Simulation summary

[WC] FeIrPt2 (Fm-3m), with the lattice vectors of FeIrNi2: DOS within ~0.2 eV of EF = 1.005 states/eV per atom, Fermi-surface average of vF = 3.813 10⁵ m/s, spin polarization around the Fermi energy = -7.16 %, largest on-site spin moment = 2.299 μB
[PBEsol] Li2VSe2 (Fmm2), under biaxial strain of -2% in the (001) plane: DOS within ~0.2 eV of EF = 0.533 states/eV per atom, spin polarization around the Fermi energy = 88.66 %, largest on-site spin moment = 2.398 μB, energy relative to the unstrained structure = 3.755 meV/atom, mean in-plane stress σ∥ (positive = tensile) = -1.411 GPa
[PBEsol] NiRu (R-3m), with the lattice vectors of NiCu: DOS within ~0.2 eV of EF = 1.098 states/eV per atom, Fermi-surface average of vF = 4.255 10⁵ m/s, largest on-site spin moment = 0.000 μB
[PBEsol] B2 NiSi (Pm-3m): DOS within ~0.2 eV of EF = 0.282 states/eV per atom, Fermi-surface average of vF = 6.974 10⁵ m/s, relative energy E_rel (reference: P213 structure) = 120.7 meV/atom
[PBEsol] GeSi4C5 (R3m): DOS within ~0.2 eV of EF = 0.186 states/eV per atom
[PBE] PbSi2Ge3 (I-4m2) (remark: doubtful): DOS within ~0.2 eV of EF = 0.080 states/eV per atom
[PW91] TiNiCuLi (P4mm) (remark: doubtful: the average over energy may be far from the value at the Fermi level itself, and can even change the other way): DOS within ~0.2 eV of EF = 0.833 states/eV per atom
[PBE] CoIrAgCu (P3m1), on the lattice of RuIrAgCu: DOS within ~0.2 eV of EF = 0.913 states/eV per atom, Fermi-surface average of vF = 3.438 10⁵ m/s, spin polarization around the Fermi energy = -38.99 %, largest on-site spin moment = 1.884 μB, orientationally averaged unscreened plasma frequency = 5.755 eV, in-plane Drude plasma frequency = 6.299 eV
[revPBE+SOC] AgInAu2Sn (P3m1): DOS within ~0.2 eV of EF = 0.350 states/eV per atom
[r2SCAN] Ca3Hf3Ge2C2 (P-4m2): DOS within ~0.2 eV of EF = 0.464 states/eV per atom
[PBE] bcc Cu, under an applied pressure of 9 GPa: DOS within ~0.2 eV of EF = 0.303 states/eV per atom, Fermi-surface average of vF = 10.95 10⁵ m/s, enthalpy relative to hcp = 29.50 meV/atom
[PBEsol] Ta2NbW2C5 (C2/m), +0.75% uniaxial strain along [001]: DOS within ~0.2 eV of EF = 0.395 states/eV per atom, energy relative to the unstrained structure = 0.679 meV/atom, longitudinal stress in uniaxial tension (+) or compression (−) = 3.134 GPa
[PBEsol] Zr3CN2 (I4/mmm): DOS within ~0.2 eV of EF = 0.270 states/eV per atom, orientationally averaged unscreened plasma frequency = 6.519 eV, in-plane Drude plasma frequency = 7.067 eV, bare c-axis plasma frequency ωp,c = 5.254 eV, ρ0λ averaged over transport directions = 10.19 10⁻¹⁶ Ω m², basal-plane ρλ = 8.836 10⁻¹⁶ Ω m²
[WC] YAg3 (Fm-3m), on the lattice of YCd3: DOS within ~0.2 eV of EF = 0.599 states/eV per atom, Fermi-surface average of vF = 6.124 10⁵ m/s
[PBE] HfVN2 (P-6m2): DOS within ~0.2 eV of EF = 0.440 states/eV per atom
[r2SCAN] PbHgTe2 (R-3m): DOS within ~0.2 eV of EF = 0.314 states/eV per atom, Fermi-surface average of vF = 6.168 10⁵ m/s